Computed values

| crystal | symmetry | system | functional | remark | highest spin moment of any atom [Bohr magnetons] |
|---|---|---|---|---|---|
| monoclinic Mg2VO3 | C2/m, monoclinic | neutral Mg-on-vanadium antisite, calculated in a cell of 48 atoms | SCAN0 | - | 2.604 |
| MnZrS3 | P21/m | (001) surface, 14.4 Å film | r2SCAN | - | 4.433 |
| monoclinic Hf2WTiO8 | Pm, monoclinic | Nb substituting for Hf (site 1 of 2), 1 out of 4 | PBEsol | doubtful: the result may have an error that comes from the set-up or the analysis | 0.320 |
| monoclinic TiMn2S6 | C2/m, monoclinic | - | HSE06 | - | 3.363 |
| Cs2AgFeCl6 | Fm-3m | (110) surface, 14.3 Å film | HSEsol | not the ground state | 4.075 |
| tetragonal Lu2MnSe4 | I4_1/amd, tetragonal | - | optPBE-vdW | - | 4.216 |
| CuV2F12 | - | free-standing 2D crystal | r²SCAN+rVV10 | - | 0.799 |
| cubic CeCu2In | Fm-3m, cubic | neutral missing In atom, calculated in a cell of 32 atoms | HSE06 | - | 0.970 |
| (100)-oriented tetragonal Na2SrCoO4 surface | I-4, tetragonal | t_film = 14.2 Å | r²SCAN+rVV10 | - | 2.074 |
| (100)-oriented perovskite GdNiO3 surface | Pnma, orthorhombic | t_film = 10.9 Å | HISS | - | 6.938 |
| cubic Gd3Cu3Sb4 | I-43d, cubic | neutral Sb-on-Cu antisite, calculated in a cell of 40 atoms | HSE06 | - | 6.908 |
| Ca2MnI6 | - | free-standing 2D crystal | r²SCAN+rVV10 | - | 4.667 |
| monoclinic CoP2O7 | C2, monoclinic | neutral missing O atom (site 1 of 4), calculated in a cell of 30 atoms | r2SCAN | - | 3.276 |
| (001)-oriented monoclinic CoI2O6 surface | P2_1, monoclinic | t_film = 9.3 Å | PBEsol | - | 2.432 |
| tetragonal Rb2CrF5 | P4/mmm, tetragonal | - | r²SCAN+rVV10 | - | 2.518 |
| NpCl3 | P63/m | - | TM | - | 3.920 |
| CuSO4 | P-42c | (101) surface, 11.8 Å film | HSEsol | - | 0.802 |
| orthorhombic Sr2FeO3 | Immm, orthorhombic | neutral interstitial Kr atom, calculated in a cell of 30 atoms | r2SCAN | - | 3.482 |
| cubic Ba2IrMnO6 | Fm-3m, cubic | - | r²SCAN-L | - | 3.328 |
| Er2Zr2O7 | C2/m | - | PBEsol | - | 2.867 |
| triclinic BaCuP2O7 | P-1, triclinic | - | AM05 | - | 0.000 |
| SrV3O7 | Pmmn | - | rMGGAC | - | 1.041 |
| (110)-oriented cubic Ba2FeBiO6 surface | Fm-3m, cubic | t_film = 11.7 Å | HSE06 | not the ground state | 3.279 |
| gamma-VH2 | Fm-3m | Sn substituting for V, 1 in 16 | r2SCAN | doubtful: the result may have an error that comes from the set-up or the analysis | 1.495 |